Calculated properties

According to DD-PBE0 on HSE06 geometries, Hf on Si's site next to Mg on Si's site in alpha-quartz SiO2 (P3221) (charge -1, spin 1/2, about C1 symmetry, nucleus: Hf with 5 O at 1.92 to 2.39 Å, part of the defect, 2.01 Å from the atom with the most spin) (remark: HSE06, which gave the structure, may spread the hole too far; the isotropic part lacks core polarization) has an A_iso(¹⁷⁷Hf) of -22.4 MHz and a dipolar ¹⁷⁷Hf hyperfine coupling constant T (A∥ = a_iso + 2T) of 5.82 MHz.
At the GGA-PBEsol level, (Bi, Sc) co-substituted perovskite SrTiO3 (1 Bi on Sr sites and 1 Sc on Ti sites per 8 formula units) (one quasi-random cell, stress-free, space group R3, pseudocubic axes a ≤ b ≤ c) (remark: the same calculation in r2SCAN+rVV10 missed its lab check; the cell is polar, so this may be a frozen ferroelectric's response; omits the quantum motion that keeps real SrTiO3 non-polar) shows an ω_soft (E ∥ a) of 51 cm⁻¹, a b-axis soft-mode frequency of 51 cm⁻¹, a soft TO mode frequency for E ∥ c of 51 cm⁻¹, a soft-mode share of the a-axis lattice permittivity of 0.15, a fractional soft-mode contribution to ε_ion along b of 0.15 and a relative weight of the soft mode in the phonon part of the permittivity (E ∥ c) of 0.15.
According to RPBE, a periodically ordered alloy containing 1 Sn_In per 8 In lattice sites in InP (F-43m) (neutral In7SnP8 supercell, space group F-43m, (111)[11-2] shear, all other stress components relaxed) has a true shear stress at a shear strain of 42% of 3.40 GPa, a true shear stress at a shear strain of 45.5% of 3.41 GPa, a true shear stress at a shear strain of 47.2% of 3.40 GPa and a true shear stress at a shear strain of 49% of 3.24 GPa.
According to r²SCAN+rVV10, the reaction O-H* + O-Zn(OH)* → (O)2Zn* + H2O (condensation; following O-H* + ZnMe2 → O-ZnMe* + CH4 and then O-ZnMe* + H2O → O-Zn(OH)* + CH4; the grafted Zn is bonded to one O and two OH of the surface) on hydroxylated α-Al2O3(0001) with 15.3 bridging OH per nm² (in-plane supercell area of 1.37 nm²) has a calculated HOMO–LUMO gap of the thin slab before reaction (including surface states) of 4.93 eV, a calculated thin-slab band gap including surface states at the transition state of 3.99 eV and a calculated E_gap (thin slab, incl. surface states, after reaction, any gas product removed) of 2.54 eV.
At the ωB97X-D3(BJ) level, gaseous W(CO)4(NCMe)⁻ (doublet, anion of: (acetonitrile)tetracarbonyltungsten) shows a max. bond angle C-W-N of 153 deg.
According to LDA + Kubo-Greenwood on PBEsol geometries, random substitution of molybdenum by magnesium in Mo (Im-3m) (mean over directions with stationary atoms, 6.0 defects for every 100 sites of the host lattice) has a residual (zero-temperature) resistivity of 32.0 μΩ-cm and a residual electrical resistivity normalized by defect concentration of 5.3 μΩ cm per % of sites.
At the HSE06 level, the zirconium-indium pair (Zr(Hf)–In(Hf)) in monoclinic HfO2 (P2_1/c) (charge +1, spin 1, about C1 symmetry, nucleus: O with 2 Hf at 2.07 to 2.11 Å and 1 O at 2.32 Å, 2.98 Å from the atom with the most spin) shows a ¹⁷O A-tensor eigenvalue of smallest magnitude of 22.8 MHz, a ¹⁷O principal hyperfine coupling constant (middle by magnitude) of 24.3 MHz, a largest-magnitude principal value of the ¹⁷O hyperfine tensor of -120 MHz and an A_iso^core(¹⁷O) of 41.2 MHz.
According to RPBE on rescaled rev-vdW-DF2 geometries, the Al-terminated NiAl(100) slab with one Ag atom substituted for Al in its uppermost atomic plane (remark: the same calculation in rev-vdW-DF2 missed its lab check on pure metals) has an energy of the impurity at this site relative to the same kind of site 5.7 Å deep (negative means more stable here) of -1.75 eV.
According to PBEsol on r²SCAN geometries, lanthanum diffusion via vacancies in TiRu (Pm-3m) (substitutional on the Ti site, paired with V_Ti) (remark: not checked against measurements) has an impurity–vacancy binding energy (positive if attractive) of 0.66 eV.
According to r²SCAN, a substitutional iridium impurity at the zirconium site (Ir(Zr)) in monoclinic ZrO2 (P2_1/c) (μ_tot(q = -2) = 1 μB, μ_tot(q = -3) = 0 μB) (remark: one charge is never the lowest (negative U); the host also self-traps holes; such energies were too low in their lab check) has a vertical transition energy for radiative hole capture, initial charge state -3 of 2.35 eV and a vertical absorption energy for exciting a valence band electron to the defect at charge -2 of 3.87 eV.
At the DD-PBE0 on HSE06 geometries level, the nitrogen-magnesium pair (N(O)–Mg(In)) in cubic In2O3 (charge +2, spin 1, on the In site with 6 O at a mean 2.19 Å, about C1 symmetry, nucleus: In with 5 O at 2.07 to 2.19 Å, 3.07 Å from the atom with the most spin) shows a quadrupolar coupling constant CQ of ¹¹⁵In of -118 MHz and a site spin magnetisation (Voronoi-cell integration) of 0.001 electrons.
According to r²SCAN, cubic SrTiO3 (Pm-3m) with Nb on 12.5% of the Ti sites (2.1×10²¹ cm⁻³) (periodic array of neutral dopants, at the undoped r2SCAN lattice, no spin-orbit coupling) (remark: the same calculation in HSE06 missed its lab check; forms that distort the whole host were lower) has a calculated doping-induced band gap change between the host-like band edges of 0.145 eV.
At the HSE06 level, a substitutional molybdenum impurity at the tin site (Mo(Sn)) in rutile SnO2 (P4_2/mnm) (charge +1, spin 1/2, about D2h symmetry, nucleus: O with 1 Mo at 1.99 Å and 2 Sn at 2.10 to 2.11 Å, 1.99 Å from the atom with the most spin, mean of 4 alike) shows a p-orbital spin population in the atom's PAW sphere of -0.006 electrons.
According to r²SCAN, In-Gd codoped zincblende AlN with 12.5% and 12.5% of the cations replaced, respectively (stress-free, Al36In6Gd6N48 SQS supercell, one configuration) (remark: not checked against measurements) has a relative energy with respect to the wurtzite phase of 54.7 meV per formula unit.
According to PBEsol ΔSCF on r²SCAN+rVV10 geometries, an F atom (in a molecule with no bond to the surface; bonded to Cl) of intact adsorbed ClF3 on amorphous InGaZnO4 with 6.9 OH groups/nm² (adsorption density 0.86 nm⁻²) (remark: its lab check passed, but had no case like this; one small patch, and a learned potential made the glass; the surface is metastable, as it has a lower form; at best metastable, as a reacted form is lower; less sure, as electrons probably drifted into a level that the hole pulls down) has a binding energy Eb of the fluorine 1s level with respect to the vacuum level of the surface without adsorbates (calibrated to one measured line) of 689.82 eV.
At the r²SCAN level, Bi on Ru's site in amorphous Ru50Zr50 (mean over sites) (remark: this method missed its lab check; a learned potential made the glass; only 2 sites gave a value; sites were chosen for an easy hop of the host's atom) shows a ΔEa vs Ru self-diffusion, vacancy hop (barrier difference − binding) of -0.61 eV.